Simulation summary

At the DFT-r2SCAN level, CaRhSiN [P4/nmm] shows a V/N of 16 A^3/atom.